We ran r2SCAN meta-GGA on spinel Cr2MnS4 [Fd-3m] and found that its C11 is 125 GPa, its C12 is 69.9 GPa and its C44 is 45.2 GPa.
We ran r2SCAN meta-GGA on Mo4V5Ti2 [C2/m] and found that its plasma energy is 5.08 eV, its r.m.s. Fermi speed is 3.54 ×10⁵ m/s, its λ × ρ0 is 7.22 ×10⁻¹⁶ Ω m², its ωp,min is 4.15 eV, its Drude plasma energy (maximum over directions) is 6.15 eV and its resistivity scaling figure of merit ρλ for the best axis is 4.91 ×10⁻¹⁶ Ω m².
We ran HSE06 hybrid DFT on CsRb2SrCl5 [Immm] and found that its theoretical energy gap is 5.85 eV.
When D023 Al3Hf is calculated with r2SCAN meta-GGA, the density of states at the Fermi level is 0.27 per eV per atom.